SCAN gives Al1 As2 I2 V1 (Cm) a DOS within ~0.2 eV of E_F of 0.145 states/eV per atom, a spin polarization around the Fermi energy of -10.05 % and a largest local spin magnetic moment μ_spin of 1.094 μ_B.